Computed values

According to DFT-PBEsol, the (10-10) surface of YF3 (P-3m1) (13.6 Å film) has a ⟨d_NN⟩ of 2.202 Å, an extent of the slab's atomic coordinates along the surface normal of 12.33 Å and a shortest interatomic distance of 2.156 Å.
According to DFT-PBE, the (10-10) surface of CoPd (R-3m) (5.4 Å film) has a ⟨d_NN⟩ of 2.484 Å, an extent of the slab's atomic coordinates along the surface normal of 4.718 Å and a shortest interatomic distance of 2.393 Å.